Calculated properties

compound  symmetry  case  functional  remark  result
PdNb2S6  C2/m, No. 12  neutral Nb vacancy, supercell size: 27 atoms  r2SCAN+rVV10  -  average outward displacement of the defect's nearest neighbors -0.119 Å; maximum host-atom displacement 1.511 Å
Ca2La3Sn3  P63/mcm, No. 193  neutral Ca vacancy, supercell size: 32 atoms  DFT (r2SCAN)  -  average outward displacement of the defect's nearest neighbors 0.107 Å; maximum host-atom displacement 0.332 Å
Li2BaMnV2O8  P-3, No. 147  neutral O vacancy (4-fold site), supercell size: 42 atoms  DFT (r2SCAN)  doubtful: the result may have an error that comes from the set-up or the analysis  average outward displacement of the defect's nearest neighbors 0.134 Å
Ag15InSn4  P4/mmm, No. 123  neutral Sn vacancy (site 1 of 2), supercell size: 40 atoms  DFT (r2SCAN)  -  average outward displacement of the defect's nearest neighbors -0.052 Å; maximum host-atom displacement 0.147 Å
Fe2AlSi  Pm-3m, No. 221  neutral Al vacancy (8-fold site), supercell size: 32 atoms  DFT (r2SCAN)  -  average outward displacement of the defect's nearest neighbors -0.111 Å; maximum host-atom displacement 0.111 Å
Cd7ZnSe8  Cm, No. 8  neutral Se vacancy (site 2 of 8), supercell size: 32 atoms  hybrid DFT (HSE06)  -  average outward displacement of the defect's nearest neighbors -0.241 Å; maximum host-atom displacement 0.770 Å
CoVS3  P21/m  neutral V-on-Co antisite, 30-atom cell  r2SCAN+rVV10  doubtful  average outward displacement of the defect's nearest neighbors 0.099 Å; maximum host-atom displacement 0.212 Å
CdZnTe2  P-4m2, No. 115  neutral antisite Cd on the Te sublattice (next to 4 Cd), supercell size: 32 atoms  DFT (r2SCAN)  -  average outward displacement of the defect's nearest neighbors 0.000 Å; maximum host-atom displacement 0.094 Å
Y5PdAl4  P4/mmm, No. 123  neutral Y vacancy (site 1 of 3), supercell size: 40 atoms  DFT (r2SCAN)  -  average outward displacement of the defect's nearest neighbors -0.487 Å; maximum host-atom displacement 0.488 Å
Sc6NiZn5  Cmmm, No. 65  neutral antisite Zn on the Sc sublattice (next to 1 Ni, 6 Sc and 7 Zn), supercell size: 36 atoms  DFT (r2SCAN)  -  average outward displacement of the defect's nearest neighbors -0.056 Å; maximum host-atom displacement 0.152 Å
L10 CoNi  -  neutral antisite Co on the Ni sublattice, supercell size: 32 atoms  DFT (PBEsol)  -  average outward displacement of the defect's nearest neighbors -0.004 Å; maximum host-atom displacement 0.009 Å
Ba2FeTaO6  P4/mmm  neutral O vacancy (next to 2 Fe), 30-atom cell  DFT (r2SCAN)  not the ground state  average outward displacement of the defect's nearest neighbors 0.105 Å; maximum host-atom displacement 0.150 Å
MgPt5Sn  P4/mmm, No. 123  neutral antisite Pt on the Mg sublattice, supercell size: 28 atoms  DFT (r2SCAN)  -  average outward displacement of the defect's nearest neighbors -0.009 Å; maximum host-atom displacement 0.017 Å
HfPd2Cu  P4/mmm  neutral Cu vacancy, 32-atom cell  DFT (r2SCAN)  -  average outward displacement of the defect's nearest neighbors 0.002 Å; maximum host-atom displacement 0.068 Å
Mg3CdZn3O7  Cm, No. 8  neutral Zn vacancy (site 3 of 3), supercell size: 28 atoms  DFT (r2SCAN)  -  average outward displacement of the defect's nearest neighbors 0.312 Å; maximum host-atom displacement 0.367 Å
RbNaCuAs  P21/m, No. 11  neutral antisite Cu on the As sublattice, supercell size: 32 atoms  DFT (r2SCAN)  -  average outward displacement of the defect's nearest neighbors -0.065 Å; maximum host-atom displacement 0.402 Å
Ta2Sn3SSe9  P3m1, No. 156  neutral Se vacancy (site 2 of 9), supercell size: 45 atoms  r2SCAN+D3(BJ)  -  average outward displacement of the defect's nearest neighbors 0.407 Å; maximum host-atom displacement 0.446 Å
HfZr2NbZn8  Cm  neutral Hf-on-Zn antisite (site 3 of 4), 36-atom cell  DFT (r2SCAN)  -  average outward displacement of the defect's nearest neighbors 0.101 Å; maximum host-atom displacement 0.125 Å
SrRhGe2Si  I4mm, No. 107  neutral Sr vacancy, supercell size: 45 atoms  DFT (r2SCAN)  -  average outward displacement of the defect's nearest neighbors -0.060 Å; maximum host-atom displacement 0.139 Å
CsCu4Se3  P4/mmm, No. 123  neutral Se vacancy (8-fold site), supercell size: 32 atoms  DFT (r2SCAN)  -  average outward displacement of the defect's nearest neighbors -0.454 Å; maximum host-atom displacement 0.961 Å
ZnMnAsO  P4mm  neutral O vacancy, 32-atom cell  DFT (r2SCAN)  -  average outward displacement of the defect's nearest neighbors 0.034 Å; maximum host-atom displacement 0.153 Å
Sc3Al3WO12  R3, No. 146  neutral Al vacancy, supercell size: 38 atoms  DFT (r2SCAN)  -  average outward displacement of the defect's nearest neighbors 0.385 Å; maximum host-atom displacement 0.865 Å
Ca2Zn3Ga4Al  P-4m2  neutral Zn vacancy (8-fold site), 30-atom cell  DFT (r2SCAN)  -  average outward displacement of the defect's nearest neighbors -0.060 Å; maximum host-atom displacement 0.126 Å
Ca8AuBi5  I-4  neutral Bi-on-Ca antisite (site 2 of 2), 28-atom cell  DFT (PBEsol)  -  average outward displacement of the defect's nearest neighbors -0.021 Å; maximum host-atom displacement 0.268 Å